Computed values

PW91 run on wurtzite InN (space group P6₃mc), (101̄0) face, slab thickness = 6.2 Å (remark: doubtful: it includes the strain energy of another functional's geometry) finished: surface energy γ = 1.16 J/m²
DFT (PBE) run on ordered NiGe₀.₅Si₀.₅, (100)-oriented film, slab thickness of about 9 Å finished: electronic density of states near the Fermi level (within about 0.2 eV) = 0.356 states/eV per atom